We ran r2SCAN meta-GGA on YPd3Zn2 in P63/mmc and found that its mass density is 8.84 g/cc, its E_compound − E_competing phases is 14 meV per atom, its E_coh is 3.96 eV/atom and its total density of states (TDOS) at EF is 0.45 per eV per atom.

When Zn6Ti36PN23 in Cm, no. 8 (spin polarisation off) is calculated with r2SCAN meta-GGA, the mass density is 5.42 g/cc, the E_coh is 5.89 eV/atom and the total density of states (TDOS) at EF is 0.465 per eV per atom.

We ran r2SCAN+rVV10 on ScZr3 in P63/mmc (no spin) and found that its mass density is 5.67 g/cc, its E_coh is 5.55 eV/atom and its total density of states (TDOS) at EF is 0.696 per eV per atom.

When YHf3N4 in R-3m is calculated with DFT (PBEsol), the mass density is 11.78 g/cc, the E_compound − E_competing phases is 14 meV per atom and the total density of states (TDOS) at EF is 0.28 per eV per atom.

When Heusler Ni2TiGa is calculated with DFT (PBEsol), the mass density is 7.95 g/cc, the E_compound − E_competing phases is -35 meV per atom and the total density of states (TDOS) at EF is 0.88 per eV per atom.

When CaAl2As2 in R-3m is calculated with r2SCAN meta-GGA, the mass density is 3.48 g/cc, the E_compound − E_competing phases is 34 meV per atom and the E_coh is 3.83 eV/atom.

When LiInSiO4 olivine is calculated with r2SCAN meta-GGA, the mass density is 4.60 g/cc, the E_compound − E_competing phases is -10 meV per atom and the E_coh is 5.36 eV/atom.

We ran r2SCAN meta-GGA on the Mg-Ir-Sn compound Mg3Ir4Sn in Pmmm, no. 47 and found that its mass density is 13.08 g/cc, its E_compound − E_competing phases is 49 meV per atom, its E_coh is 4.98 eV/atom and its total density of states (TDOS) at EF is 0.28 per eV per atom.